We ran DFT-r2SCAN on Ru₂MoSi [P4/mmm] and found that its Ru-4d N(EF) per eV per Ru atom is 0.51, its Mo-4d N(EF) per eV per Mo atom is 0.76 and its Si-3p N(EF) per eV per Si atom is 0.10. We ran DFT-r2SCAN on Ni₆PtCu₂ [C2/m] and found that its Ni-3d N(EF) per eV per Ni atom is 1.15, its Pt-5d N(EF) per eV per Pt atom is 0.60 and its Cu-3d N(EF) per eV per Cu atom is 0.27. When CoRh₂Ir₈ [C2/m] is calculated with DFT-r2SCAN, the Co-3d N(EF) per eV per Co atom is 1.07, the Rh-4d N(EF) per eV per Rh atom is 1.08 and the Ir-5d N(EF) per eV per Ir atom is 0.86. When Hf₆Zn₅Ga [Immm] is calculated with DFT-r2SCAN, the Hf-5d N(EF) per eV per Hf atom is 0.67, the Zn-3d N(EF) per eV per Zn atom is 0.013, the Ga-4s N(EF) per eV per Ga atom is 0.015 and the Ga-4p N(EF) per eV per Ga atom is 0.16. We ran DFT-r2SCAN on pyrite-type NiAs2 [Pa-3] and found that its Ni-3d N(EF) per eV per Ni atom is 0.16, its As-4s N(EF) per eV per As atom is 0.021 and its As-4p N(EF) per eV per As atom is 0.21. When D019 Mg₃Al is calculated with DFT-r2SCAN, the Al-3p N(EF) per eV per Al atom is 0.67. When Ba₃Pd₂Ag₇ [R3̄m] is calculated with DFT-r2SCAN, the Ba-5d N(EF) per eV per Ba atom is 0.87, the Pd-4d N(EF) per eV per Pd atom is 0.18 and the Ag-4d N(EF) per eV per Ag atom is 0.066. When Y₈InS₄ [I4/m] is calculated with r2SCAN+rVV10, the Y-4d N(EF) per eV per Y atom is 0.61, the In-5s N(EF) per eV per In atom is 0.015, the In-5p N(EF) per eV per In atom is 0.18 and the S-3p N(EF) per eV per S atom is 0.052.